{"formula": "MgCa2F6", "sg": "P-31m", "case": "-1.5% uniaxial strain along [0001]", "xc": "DFT-HSE06", "calculated lowest direct bandgap [eV]": 9.008}
{"formula": "KIrS2", "sg": "P-3m1, No. 164", "xc": "WC", "calculated lowest direct bandgap [eV]": 1.352}